Formula; Symmetry; Case; Method; Remark; Result
TaI2Cl2; Immm; interstitial H; HSE06; -; "(1+/0) level relative to the valence band maximum 1.16 eV; (1+/0) level's depth below the conduction band minimum 0.84 eV"
ordered In0.75Al0.25Sb; I-42m, No. 121; In_i defect; HSE06; further charges may be stable; "(1+/0) level relative to the valence band maximum 0.83 eV; (1+/0) level's depth below the conduction band minimum 0.00 eV"
BaGeOF4; Pbcm, No. 57; K_Ba defect; HSE06; further charges may be stable; "(0/1-) level relative to the valence band maximum 0.76 eV; (0/1-) level's depth below the conduction band minimum 5.52 eV"
YF3; P6_3/m, No. 176; O_F defect; DD-RSH-CAM; further charges may be stable; "(0/1-) level relative to the valence band maximum 7.34 eV; (0/1-) level's depth below the conduction band minimum 6.94 eV"